DFT results

formula; case; functional; remark; result
amorphous HfO2 surface with an OH density of 6.7 nm⁻²; "reaction O-H* + Hf(NEtMe)4 → O-Hf(NEtMe)3* + HNEtMe (Hf(NEtMe)4 = tetrakis(ethylmethylamido)hafnium) at a full inhibitor layer of butylphosphonic acid (bound by BuPO3H2 + OH* → PC4H10O3* + H2O; 3.3 per nm²), less one molecule per cell,, 1.19 nm² supercell"; HSE06-D3(BJ)//r²SCAN+rVV10; "not checked against measurements; one patch of a glass that a learned potential made"; "transition-state energy (relative to the separated reactants) -1.06 eV; activation barrier (from the adsorbed state) 0.36 eV; shift of the transition-state energy by the inhibitor (inhibited less uninhibited surface, each at its best site) 1.13 eV; reaction energy (from the separated reactants to the adsorbed products) -1.21 eV; reaction energy (from the separated reactants to the separated products) -1.65 eV"
hexagonal GaN; Co_Ga defect, total magnetization (μB): 5 for q = +1, 4 for q = 0; DD-r²SCAN; such barriers missed their lab check, and real ones can be far lower; "classical capture barrier from the configuration-coordinate curves (hole capture at charge 0) 0.00 eV; Marcus capture barrier (hole capture at charge 0) 0.00 eV"